Co5Sn11Ru3Te13 (P-1), (001) surface, slab: large by r2SCAN -> E_ads(F) from r2SCAN -0.85 eV
FePtB (Cmcm), (010) facet, slab: large by r2SCAN -> E_ads(F) from r2SCAN -0.07 eV
Ti5Pd2C4 (R-3m), (0001) facet, slab: large by r2SCAN -> E_ads(F) from r2SCAN 0.12 eV
Nb5Si3 (I4/mcm), (213) facet by r2SCAN -> E_ads(F) from r2SCAN -2.33 eV
ZrAg2Al5 (P4mm), (001) facet, slab: large by r2SCAN -> E_ads(F) from r2SCAN -0.20 eV
CuTiRuO6 (Pna2_1), (010) facet by r2SCAN -> E_ads(F) from r2SCAN 0.62 eV
FeGa (R-3m), (11-20) facet by r2SCAN -> E_ads(F) from r2SCAN -0.85 eV
Ti3IrO (Cmcm), (130) facet by r2SCAN -> E_ads(F) from r2SCAN -2.69 eV
Fe6CoAu2 (Immm), (110) surface by r2SCAN -> E_ads(F) from r2SCAN -1.08 eV